First-principles data

NaPdH₂ (space group P4/mmm)
functional: r²SCAN
Vzz(Na): -0.11 ×10²¹ V/m²
Na-site field-gradient asymmetry parameter: 0.00
abs(CQ) for Na: 0.270 MHz
position of the highest-frequency peak in the sodium NQR spectrum: 0.135 MHz
Vzz(Pd): 9.28 ×10²¹ V/m²
Pd-site field-gradient asymmetry parameter: 0.00

Ca₃Ru₂Ge₄ (space group C2/m)
functional: r²SCAN
Vzz(Ru): -3.68 ×10²¹ V/m²
Ru-site field-gradient asymmetry parameter: 0.59
abs(CQ) for Ru: 40.9 MHz
position of the highest-frequency peak in the ruthenium NQR spectrum: 11.6 MHz